Crystal & Case & Method & Remark & Result \\
\hline
H-passivated Si(001)-2×1 & reaction SiH3CH3(g) + H* → SiH2CH3* + H2(g) (exchange with a surface group; the two bonds swap partners) at a surface Si atom, lateral cell size 2.36 nm² & transition-state theory on HSE06-D3(BJ)//r2SCAN+rVV10 & not checked against measurements & base-10 logarithm of the forward reaction rate constant (s⁻¹) from the adsorbed complex at 800 °C 1.5 \\
Si0.5Ge0.5(100)-(2×1), with one Cl on each dimer atom & etch step (*Si)GeCl3 → *SiCl + GeCl2(g) (GeCl2 leaving; once the site has reacted with 2 Cl2), at a site where one Ge atom starts bonded to Cl at 2.17, Cl at 2.17, Cl at 2.17, Si at 2.52 Å, 1.22 nm² cell & transition-state theory on rev-vdW-DF2//r2SCAN+rVV10 & r2SCAN+rVV10 missed its lab check on barriers; includes the strain of a crowded layer; one random arrangement of the alloy & log10(k/s⁻¹) from an intermediate at 25 °C 9.6; log10(k/s⁻¹) from an intermediate at 250 °C 11.0; log10(k/s⁻¹) from an intermediate at 600 °C 11.8 \\
a-SiO2 with a free-OH surface coverage of 1.4 groups/nm² & etch step (*O)3SiF + HF(g) + H2O(g) → (*O)2SiF2 + *OH + H2O(g) (HF breaking the Si-O back bond, with H2O as the proton's relay), Si site with initial bond lengths Si-F 1.58 Å and Si-O 1.62, 1.64, 1.66 Å, breaking the 1.66 Å bond, 1.45 nm² cell & transition-state theory on HSE06-D3(BJ)//r2SCAN+rVV10 & r2SCAN+rVV10 missed its lab check on barriers; a lower adsorbed state, with the proton already passed, may exist; one patch of a glass that a learned potential made; one site of one small amorphous model; the surface is metastable, as it has a lower form & log10 k (k in s⁻¹, reaction from the adsorbed state, 25 °C) 4.6; log10 k (k in s⁻¹, reaction from the adsorbed state, 250 °C) 7.7; log10 k (k in s⁻¹, reaction from the adsorbed state, 600 °C) 9.4 \\